Computed values

Within harmonic transition-state theory on rev-vdW-DF2, the surface reaction SiH$_3$CH$_3$(a) → SiH$_2$CH$_3$(a) + H(a) on the Si termination of Mo$_3$Si(110) in the presence of 17.7 preadsorbed Si atoms per nm² (supercell area of 1.35 nm²) (remark: this method missed its lab check on clean surfaces' barriers; the surface itself rearranges; the layer rearranges into a lower form than its reference; the search may have missed a lower arrangement of the layer) is found to have a lg(k$_{rev}$/s⁻¹) at 300 °C, site-normalised, unit coverages of 1.5. the reaction Si2H6* → 2 SiH3* on Ni-terminated δ-Ni2Si(100) (axes b < a < c) precovered with 2.9 CH2CHCH2 per nm² (supercell area of 1.05 nm²) was studied in harmonic transition-state theory on optB88-vdW//rev-vdW-DF2 (remark: the same calculation in rev-vdW-DF2 missed its lab check on clean surfaces' barriers; the layer rearranges into a higher form than its reference, and a lower one may exist; only an estimate, as no saddle converged), where its lg(k$_{rev}$/s⁻¹) at 300 °C, site-normalised, unit coverages equals 1.8 and its log10 of the probability of reaction per impinging gas molecule at 300 °C, provided the layer does not block it equals 0.0. decomposition of SiH$_3$CH$_3$* to SiH$_2$CH$_3$* + H* on Ru/Si-terminated RuSi(110) in the CsCl structure type, preloaded with 7.2 Cl/nm² (supercell area of 0.97 nm²) was studied in harmonic transition-state theory on r²SCAN+rVV10//rev-vdW-DF2 (remark: the same calculation in rev-vdW-DF2 missed its lab check on clean surfaces' barriers; the surface itself rearranges; the layer rearranges into a higher form than its reference, and a lower one may exist), where its lg(k$_{rev}$/s⁻¹) at 300 °C, site-normalised, unit coverages equals 7.3 and its log10 of the probability of reaction per impinging gas molecule at 300 °C, provided the layer does not block it equals -0.7. Within harmonic transition-state theory on rev-vdW-DF2, the dissociation of adsorbed SiFI₃ into adsorbed SiFI₂ and I on Ni/Si-terminated NiSi(010) (b < a < c setting) (remark: this method missed its lab check on barriers; it probably has a faster way to split; no saddle, as the path falls straight to the products; a reactant or product has no intact minimum) is found to have a lg(k$_{rev}$/s⁻¹) at 300 °C, site-normalised, unit coverages of 3.3. Within harmonic transition-state theory on r²SCAN+rVV10//rev-vdW-DF2, the reaction TaCp2* → Ta(cyclo[CCHCHCHCH])(Cp)* + H* on N-terminated ε-TaN(10-11) (remark: the same calculation in rev-vdW-DF2 missed its lab check on barriers; an adsorbate's ring lies on the surface, and has nearly left its metal; the barrier may be too low, as DFT didn't follow the whole path; the barrier may be far too high, as the path may not begin at the reactant's lowest pose) is found to have a lg(k$_{rev}$/s⁻¹) at 300 °C, site-normalised, unit coverages of -2.5. the reaction Rh(cod)(Cp)* + O* → Rh(cyclo[CH$_2$CH$_2$CHCHCH$_2$CHCHCH])(Cp)* + OH* on Rh(100) (cod: 1,5-cyclooctadiene) was studied in harmonic transition-state theory on optB88-vdW//rev-vdW-DF2 (remark: the same calculation in rev-vdW-DF2 missed its lab check on barriers; an adsorbate's ring lies on the surface, and has nearly left its metal; a lower path, on which other bonds change too, may exist), where its lg(k$_{rev}$/s⁻¹) at 300 °C, site-normalised, unit coverages equals -13.4. Within harmonic transition-state theory on rev-vdW-DF2, the reaction Si2H6* → 2 SiH3* on Si-terminated tetragonal WSi2(112) precovered with 18.5 W per nm² (1.24 nm² cell) (remark: this method missed its lab check on clean surfaces' barriers; an adsorbed state may be short-lived; the layer is metastable; only an estimate, as no saddle converged; may be too fast, as any rise to the separated fragments isn't counted; a reactant or product has no intact minimum) is found to have a lg(k$_{rev}$/s⁻¹) at 300 °C, site-normalised, unit coverages of -2.0. loss of CH$_3$ from adsorbed AlH(CH$_3$)$_2$, giving AlH(CH$_3$)* and CH$_3$*, on Al-terminated RuAl(100) already carrying 1.9 PF$_3$ per nm² (supercell area of 1.07 nm²) was studied in harmonic transition-state theory on RPBE//rev-vdW-DF2, where its lg(k$_{rev}$/s⁻¹) at 300 °C, site-normalised, unit coverages equals 7.8 and its log10 of the probability of reaction per impinging gas molecule at 300 °C, provided the layer does not block it equals -1.4.